Computed values

molecular N2 at an interstitial site in a-In-Ga-O (In:Ga atomic ratio 1:1), site next to a void, relaxing at q = 0 to an N2 molecule with no N–metal bonds, Fermi level at the CBM, referenced to gas-phase N2 by DFT-HSE06 (remark: a learned potential made the glass; not checked against measurements; without dispersion; one site in one model) => E^f (q = 0) 1.54 eV
SiFCH3 on Si-terminated NiSi2(111) by rev-vdW-DF2 => nearest-neighbor distance from adsorbate Si to surface Si 2.43 Å, shortest Si-Ni distance (adsorbate Si, surface Ni) 2.84 Å, d(C–H) in the adsorbate 1.10 Å, d(C–Si) in the adsorbate 1.88 Å, d(Si–F) in the adsorbate 1.64 Å
phosphorus–palladium neutral-atom pair in isolation, spin treatment: unrestricted, state: lowest found by scalar-relativistic ωB97M-V (remark: unlike r2SCAN's) => net unpaired electron count at an internuclear distance of 0.3 Å 1
polar orthorhombic ZrO2 (space group 29) with a cation-site Ge fraction of 3.12%, zero stress, single Zr31GeO64 SQS, homogeneous polarization switching via the tetragonal phase by DFT-r2SCAN (remark: not checked against measurements) => switching barrier Eb 19.9 meV per formula unit, total energy change on polarization reversal with the dopant configuration frozen 0.1 meV per formula unit, switched charge density along c divided by two (Ps) 46.7 μC cm⁻²
uncovered (111) face of CoSi2 with a terminal silicon–cobalt–silicon trilayer, Cl atom (bonded to Si and Co of the surface) of reacted MoCl5 (split into Cl3Mo (on Co and Si), Cl (on Co and Si) and Cl (on Si)), adsorbed at a surface density of 0.91 × 10¹⁴ per cm² by r²SCAN on r²SCAN+rVV10 geometries (remark: other products may be lower) => ground-state Bader charge of Cl -0.67 e, final-state partial charge on Cl from Bader analysis, including the charge of the core hole -0.08 e, Bader electrons gained by the adsorbate upon core-hole creation (overestimates the charge transfer) 0.52
fluorine–vanadium neutral-atom pair in isolation, lowest electronic state found, head-on collision, vs. center-of-mass energy by scalar-relativistic CCSD(T) (remark: not checked against measurements) => internuclear separation at closest approach for E = 1000 eV 0.3832 Å
stack of amorphous Al2O3 on ZnO(11-20), the stack's interface 2 by HISS (remark: one small model of the interface; the same calculation in HSE06 missed its lab check) => valence band offset, E_VBM(ZnO) − E_VBM(a-Al2O3) 0.70 eV, conduction band edge offset between ZnO and amorphous Al2O3 (positive when the ZnO edge is lower) 2.37 eV
In-Ga-Zn oxide (amorphous, 1:3:2 metal atomic ratio), Zn atom (with a share of the trapped electrons; neighbours O at 1.93, 2.00 and 2.07 Å; nearest metal Ga at 2.33 Å; 2.52 Å from the defect) at interstitial H (charge -1; as a hydroxyl; nearest metals Ga at 2.5 Å, Zn at 2.5 Å, Ga at 2.6 Å, In at 3.0 Å and Zn at 3.4 Å) by LAK on r²SCAN geometries (remark: such values missed their lab check; a learned potential made the glass; metals trap two of the electrons, and in HSE06 such forms are almost never as stable as charge +1) => ⁶⁷Zn quadrupole coupling C_Q (eQV_zz/h) -18.6 MHz, asymmetry parameter η of the electric field gradient tensor 0.79
Y6Pt13Ga4 [Im-3m, #229], r²SCAN geometry by LAK + Boltzmann transport with a constant mean free path (remark: not checked against measurements) => [ρ(B) − ρ(0)]/ρ(0) (orbital, B ⊥ J, mean of three axes, Bλ = 100 T nm) 3.2 %, [ρ(B) − ρ(0)]/ρ(0) (orbital, B ⊥ J, mean of three axes, Bλ = 1000 T nm) 64 %, longitudinal orbital magnetoresistance Δρ/ρ at Bℓ = 100 T nm, averaged over three axes 1.4 %, longitudinal orbital magnetoresistance Δρ/ρ at Bℓ = 1000 T nm, averaged over three axes 24 %
amorphous InGaZnO4 with a low mass density of 4.75 g cm⁻³, In atom (bonded to 5 O; 3.96 Å from the defect) at an O vacancy (charge 0; the missing O was bonded to 2 In and 1 Zn; nearest metals Zn at 1.6 Å, In at 1.9 Å, In at 2.5 Å, Ga at 3.0 Å and Ga at 3.5 Å) by DFT-r2SCAN (remark: such values missed their lab check, which had only other elements; a learned potential made the glass) => C_Q (e²qQ/h) of ¹¹⁵In 132 MHz, asymmetry parameter η of the electric field gradient tensor 0.61
slab model of the orthorhombic Pca21 Hf0.5Zr0.5O2 (001) surface (free-standing, 4 cation layers), spontaneous polarization along c, Hf/Zr/Hf/Zr plane sequence, 2 H2O/26 Å² adsorbed on each face, 1 H⁺/26 Å² shifted from the + face to the − face by r²SCAN+rVV10 (remark: not checked against measurements) => relative polar displacement (film center/bulk, along P_bulk) 107 %, in-plane polar displacement of cations relative to anions at the film centre (magnitude) 0.007 Å, polar displacement of cations relative to anions at the film center, toward the positive surface 0.309 Å
gas-phase ligand exchange between Ga(CH3)3 and AlCl3 to form Ga(CH3)2Cl and Al(CH3)Cl2 by CCSD(T)//ωB97X-D3(BJ) (remark: not checked against measurements) => molar reaction enthalpy ΔrH at T = 298 K -7.1 kJ/mol
dissociative electron capture by gaseous SiHFBrI to give SiHBrI + F⁻ by CCSD(T)//ωB97X-D3(BJ) (remark: not checked against measurements) => thermochemical onset at 0 K 3.09 eV
clean C54-TiSi2(001), N atom (bonded to 2 Si and 2 Ti of the surface) of reacted NO (split into N (on Si and Ti) and O (on Si and Ti)), adsorbed at a surface density of 0.64 × 10¹⁴ per cm² by RPBE ΔSCF on r²SCAN+rVV10 geometries (remark: its lab check passed, but had no case like this; the thin slab distorts; the surface is metastable, as it has a lower form; other products may be lower) => Fermi-referenced N 1s XPS binding energy calibrated to a single measured peak 396.81 eV
hafnia [Pca21, #29], gold interstitial (Au_i) by DD-RSH-CAM => r_min(Au–O), charge state q = +4 1.95 Å, r_min(Au–O), charge state q = +3 1.94 Å, r_min(Au–O), charge state q = +2 2.01 Å, r_min(Au–O), charge state q = +1 2.09 Å, r_min(Au–O), charge state q = -1 2.41 Å
uncovered Mo(110) surface, reaction HfCl4 → HfCl3* + Cl* (dissociative adsorption), 1.12 nm² slab cell by transition-state theory on RPBE//r²SCAN+rVV10 (remark: r2SCAN+rVV10 missed its lab check on barriers) => base-10 logarithm of the rate constant (s⁻¹) at 100 °C, with the adsorbed state as the initial state 11.3, base-10 logarithm of the rate constant (s⁻¹) at 200 °C, with the adsorbed state as the initial state 11.5, base-10 logarithm of the rate constant (s⁻¹) at 300 °C, with the adsorbed state as the initial state 11.6, base-10 logarithm of the rate constant (s⁻¹) at 400 °C, with the adsorbed state as the initial state 11.7
aqueous-phase silicon–nitrogen bond hydrolysis assisted by H3PO4 in silicon nitride modeled as the Si(OH)3-NHSi(OH)3 cluster, 3 additional explicit water molecules, 1 M etchant, associative mechanism by ωB97M-V/SMD//B3LYP-D4 (remark: this method missed its lab check) => ΔG of the reactant complex vs. separated reactants (25 °C) 21.8 kJ/mol, free energy of the Si–O bond-forming transition state TS1 relative to the isolated reactants at 25 °C 45.1 kJ/mol, Gibbs free energy of the intermediate (adduct) relative to the separated reactants at 25 °C 24.9 kJ/mol, relative free energy of the product complex (PC) at 25 °C, with the sum of the isolated reactants set to zero -38.9 kJ/mol
Sc(CH3NC(CH3)NCH2) adsorbed on Al/Sc-terminated Al3Sc(111) by optB88-vdW//rev-vdW-DF2 (remark: the same calculation in rev-vdW-DF2 missed its lab check) => reaction energy to form it from solid scandium and gaseous CH4, NH3 and H2 2.50 eV
polar orthorhombic (Pca21) ZrO2 with S on 3.12% of the anion sites, cell and ions relaxed to zero stress, Zr32O62S2 cell, single-domain state, 1 along the long axis, 3 along P measured from the fluorite phase by r²SCAN+rVV10 (remark: not checked against measurements) => C44 73 GPa, C55 90 GPa, C66 123 GPa
gaseous Mo(CO)4(OH2)⁻, doublet, anion of: aquatetracarbonylmolybdenum by ωB97X-D3(BJ) => Mo Hirshfeld charge 0.10 e, lowest Hirshfeld charge on any carbonyl ligand -0.34 e, max. signed Hirshfeld charge on one CO ligand -0.28 e, Hirshfeld charge on the aqua ligand 0.12 e, Hirshfeld spin on Mo 0.38, minimum Hirshfeld spin population of an individual coordinated CO -0.01
gas-phase dissociative electron attachment e⁻ + Hf(OtBu)4 → Hf(OtBu)3 + OtBu⁻ by ωB97M-V//ωB97X-D3(BJ) (remark: not checked against measurements) => thermochemical onset at 0 K 3.52 eV
krypton–lanthanum neutral-atom pair in isolation, lowest electronic state found, head-on collision, vs. center-of-mass energy by scalar-relativistic LDA (remark: not checked against measurements) => internuclear separation at closest approach for E = 1000 eV 0.693 Å, internuclear separation at closest approach for E = 3000 eV 0.4897 Å
one Li atom on free-standing monolayer 1H-WSe2 with a vacancy of one W and all its six Se neighbours by r²SCAN+rVV10 (remark: this method missed its lab check; the empty opening is metastable) => binding energy at the most stable site, relative to the free atom (positive = bound) 3.35 eV, penetration transition-state energy vs. free atom -3.23 eV, most favourable site energy per Li atom relative to bulk Li -1.73 eV, ΔETS for passing through the sheet (ref. bulk Li) -1.61 eV, ΔE_min (ref. adatom on pristine sheet) -2.15 eV, energy difference between the penetration transition state and an adatom on the pristine sheet, positive if the transition state is higher -2.03 eV
Ge_Sn defect in a free-standing SnO monolayer by r²SCAN+rVV10 (remark: not checked against measurements) => formation energy when neutral (from diamond-structure Ge and α-Sn) 0.54 eV
amorphous indium-gallium oxide (3:1 In:Ga), O atom (bonded to 2 In and 1 Ga at 1.82 to 2.10 Å), defect-free quenched configuration #2 by HSE06 on r²SCAN geometries (remark: such values missed their lab check; a learned potential made the glass) => ¹⁷O C_Q 4.92 MHz
amorphous SiO2 surface at a coverage of 4.1 Si-CH3 groups per nm², C atom (in a molecule with no bond to the surface; bonded to 3 H and N; one of 8 alike) of intact adsorbed Zr(NMe2)4, adsorbed at a surface density of 0.69 × 10¹⁴ per cm² by r²SCAN+rVV10 (remark: one small patch, and a learned potential made the glass) => shortest C–H bond 1.09 Å, length of the longest carbon–hydrogen bond 1.10 Å, C–N bond length 1.45 Å, z − z(top heavy atom of the adsorbate-free surface) 3.6 Å
an isolated pair of neutral Y and W atoms, lowest electronic state found, head-on collision, by centre-of-mass energy by scalar-relativistic ωB97M-V (remark: not checked against measurements) => internuclear separation at closest approach for E = 300 eV 0.939 Å, internuclear separation at closest approach for E = 1000 eV 0.699 Å, internuclear separation at closest approach for E = 3000 eV 0.516 Å
hafnium orthosilicate [I41/amd, #141], boron at the silicon position (B_Si), minimum-energy configuration at every charge state by DFT-HSE06 (remark: not checked against measurements) => ΔV_rel (q = -1, EF = EV) -6.3 Å3, trace of the relaxation volume tensor for q = -1, EF at the CBM -10.3 Å3, slope of defect formation energy vs. (001) biaxial tensile strain, charge state -1, Fermi level at VBM 83 meV/%, slope of defect formation energy vs. tensile strain, uniaxial stress along [100], charge -1, Fermi level at the valence band edge 39 meV/%
chlorine–zinc neutral-atom pair in isolation, lowest electronic state found, head-on collision, vs. center-of-mass energy by scalar-relativistic r²SCAN (remark: not checked against measurements) => internuclear separation at closest approach for E = 1000 eV 0.4982 Å, internuclear separation at closest approach for E = 3000 eV 0.3309 Å
Cu(P(CH3)3) adsorbed on Al-terminated θ-CuAl2(001) precovered with 10.9 Al per nm², simulation cell of 1.46 nm² in the surface plane by optB88-vdW//rev-vdW-DF2 (remark: the same calculation in rev-vdW-DF2 missed its lab check on clean surfaces) => reaction energy to form it from solid copper and gaseous CH4, PH3 and H2 -0.38 eV, E_ads − E_ads(clean surface), positive if weaker -0.41 eV
w-GaN with 41.7% Sc on the cation sublattice, ordered as complete columns parallel to c, Ga28Sc20N48 cell at its equilibrium lattice parameters by r²SCAN+rVV10 => lattice parameter a 3.336 Å, c lattice parameter 5.164 Å
gas-phase electron-impact dissociative ionization e + Ir(CO)2(NO) → Ir(CO)(NO)⁺ + CO + 2e by r²SCAN-D4//ωB97X-D3(BJ) (remark: not checked against measurements) => thermochemical onset at 0 K 10.62 eV